phosphophyllite (Zn2Fe(PO4)2·4H2O), (001) face, outermost layer O (out of PO), subsurface O, H, P (out of PO) and H; r2SCAN+U; offset of occupied surface levels above the VB edge 0.32 eV; azimuthally averaged tensile surface stress -0.1 N/m
γ-TaON (110), outermost layer O, subsurface N; DFT (r2SCAN); offset of occupied surface levels above the VB edge 0.23 eV; azimuthally averaged tensile surface stress 3.0 N/m